Computed values

| crystal | system | theory | remark | E_2 + E_2 − E_N (adsorbed clusters, N the total number of atoms) [eV] |
|---|---|---|---|---|
| titanium cluster containing 4 atoms, supported on rhodium(111) | lowest-energy geometry found, no chemical reaction with the support | PBEsol | the same calculation in r2SCAN+rVV10 missed its lab check; rests on an intact structure that is metastable against reacting with the surface | -0.59 |